Simulation summary

[HSE] tetragonal Gd3HfO in No. 115: DOS within ~0.4 eV of EF = 0.600 states/eV per atom, largest local magnetic moment (spin contribution) = 7.149 μB
[SevenNet-0 (machine-learned potential)] rhombohedral Zn2HfPbO6 in No. 146: elastic modulus C44 = 45.20 GPa, Poisson's ratio (Voigt–Reuss–Hill average) = 0.336, longitudinal sound speed in the polycrystalline material = 5.052 km/s, polycrystalline transverse sound velocity = 2.514 km/s, Debye temperature from elastic constants = 363.3 K
[GGA-PBEsol] tetragonal Co4Al3 in No. 139: formation enthalpy = -0.24 eV/atom
[r2SCAN+D3(BJ)] hexagonal InGaSSe in No. 186: mean atomic volume = 25.4 Å³ per atom
[DFT-LDA] rhombohedral Ag2HfCl6 in No. 148: mean atomic volume = 21.9 Å³ per atom
[N12] GdSb2O4Cl in P4/mmm: largest local magnetic moment (spin contribution) = 6.729 μB
[PBEsol+DMFT] trirutile NiTa2O6: highest long-lived on-site d-electron moment in the paramagnetic (PM) phase = 1.858 μB, max. d-shell μ_inst = 1.901 μB
[PET-MAD-S 1.6 (machine-learned potential)] AuPd4 in I4/mmm: bulk elastic modulus = 161 GPa
[GGA-PBEsol] monoclinic Sn4Ge4SeSTe6 in No. 6, (001) in-plane biaxial strain of +2%, no out-of-plane cell relaxation: elastic strain energy = 6.845 meV per atom, mean in-plane stress σ∥ (positive = tensile) = 2.037 GPa
[DFT-LDA] VMnCoPt in Pmmm (remark: without LO-TO splitting): ω_max(Γ) = 265 cm⁻¹
[MACE-MPA-0+D3(BJ) (machine-learned potential)] rhombohedral HgZn4Se4Te in No. 160: mean atomic volume = 24.9 Å³ per atom
[HSE] cubic Ir7Zn in No. 225: lowest zone-center optical phonon frequency (negative if imaginary) = 98.54 cm⁻¹